Crystal; Space group; Case; Functional; Theoretical optical gap (first bright exciton, based on the G₀W₀ band gap) [eV]
orthorhombic ScNaO2; Cmme, #67; gap: G0W0; the Bethe-Salpeter equation (on r2SCAN's bands, from G0W0's gap); 5.98
hexagonal B2As4O9; P6_3, #173; gap: G0W0; the Bethe-Salpeter equation (on r2SCAN's bands, from G0W0's gap); 5.05
Li3PO2S2; P21/c; gap: G0W0; the Bethe-Salpeter equation (on r2SCAN's bands, from G0W0's gap); 5.23
orthorhombic Na2Ge3O7; Cmc2_1, #36; gap: G0W0; the Bethe-Salpeter equation (on r2SCAN's bands, from G0W0's gap); 5.59
monoclinic SnBa3Si2O9; C2/c, #15; gap: G0W0; the Bethe-Salpeter equation (on r2SCAN's bands, from G0W0's gap); 5.01
trigonal Ta2Zn2Mg2O9; P-3c1, #165; gap: G0W0; the Bethe-Salpeter equation (on r2SCAN's bands, from G0W0's gap); 5.65
SnWO4; I41/a; gap: G0W0; the Bethe-Salpeter equation (on r2SCAN's bands, from G0W0's gap); 3.29
monoclinic K2Ge2O5; Cc, #9; gap: G0W0; the Bethe-Salpeter equation (on r2SCAN's bands, from G0W0's gap); 5.04
trigonal Ta2MgBa3O9; P-3m1, #164; -; the Bethe-Salpeter equation (on r2SCAN's bands, from G0W0's gap); 5.16
trigonal ZnBr2O6; P3, #143; gap: G0W0; the Bethe-Salpeter equation (on r2SCAN's bands, from G0W0's gap); 5.33
monoclinic Al4SrO7; C2/c, #15; gap: G0W0; the Bethe-Salpeter equation (on r2SCAN's bands, from G0W0's gap); 6.29
Cs2Be2O3; P21/c; gap: G0W0; the Bethe-Salpeter equation (on r2SCAN's bands, from G0W0's gap); 5.38
hexagonal RbGe3TaO9; P-6c2, #188; gap: G0W0; the Bethe-Salpeter equation (on r2SCAN's bands, from G0W0's gap); 5.39
rhombohedral Ga2CaAs2O7; R32, #155; -; the Bethe-Salpeter equation (on r2SCAN's bands, from G0W0's gap); 5.48
orthorhombic BeOHF; Pmn2_1, #31; gap: G0W0; the Bethe-Salpeter equation (on r2SCAN's bands, from G0W0's gap); 10.67
tetragonal ScLiO2; I4_1/amd, #141; gap: G0W0; the Bethe-Salpeter equation (on r2SCAN's bands, from G0W0's gap); 6.47
Na3PO3Se; R3c; -; the Bethe-Salpeter equation (on r2SCAN's bands, from G0W0's gap); 6.10